Formula & Space group & Functional & CBM effective mass [m0] \\
\hline
YAlCO & P6$_3$mc & DFT-r2SCAN & 0.51 \\
SrAgAsO4 & Imma & DFT-r2SCAN & 0.57 \\
CsK4I5 & Immm & r2SCAN+rVV10 & 0.35 \\
Cs$_3$GeS$_3$ & C2/m & r2SCAN+rVV10 & 0.76 \\
Li2YInS4 & P2/m & DFT-r2SCAN & 0.49 \\
CuScGeSe$_3$ & Cmcm & DFT-r2SCAN & 0.42 \\
tungsten tetrachloride (WCl$_4$) & P-1 & r2SCAN+U+rVV10 & 4.00 \\
C$_{16}$H$_{20}$N$_2$ & P2$_1$/c & r2SCAN+rVV10 & 2.60 \\
Ag$_{25}$Bi$_3$O$_{18}$ & P-3 & DFT-r2SCAN & 0.66 \\
RbCuMnBr6 & C2 & r2SCAN+U+rVV10 & 2.70 \\
BiSnF5 & Cm & DFT-r2SCAN & 1.10 \\
PtSnS & P2$_1$3 & DFT-r2SCAN & 1.60 \\
LiSiB$_6$ & Cmce & DFT-r2SCAN & 0.59 \\
CsScUSe$_5$ & Cmcm & r2SCAN+rVV10 & 6.00 \\
Sr$_2$CaMoO$_6$ & Pmmn & DFT-r2SCAN & 1.30 \\
C$_6$H$_4$ClN$_3$O$_4$ & P2$_1$ & r2SCAN+rVV10 & 14.00 \\
CsAg$_2$BrCl$_2$ & P2$_1$/m & r2SCAN+rVV10 & 0.50 \\
Sr$_6$CaSn(BO$_3$)$_6$ & R-3 & DFT-r2SCAN & 0.71 \\
Tm$_2$OS$_2$ & P2$_1$/c & DFT-r2SCAN & 2.40 \\
Tl$_2$GeOS$_2$ & P-1 & r2SCAN+rVV10 & 0.56 \\
C$_{15}$H$_{15}$BrN$_2$O$_3$ & P-1 & r2SCAN+rVV10 & 9.70 \\
NaSr$_2$AlAs$_3$ & C2/m & r2SCAN+rVV10 & 0.42 \\
Cs$_2$RbAgCl$_4$ & Cmcm & r2SCAN+rVV10 & 0.55 \\
tetragonal strontium chromite & - & DFT-HSE06 & 0.29 \\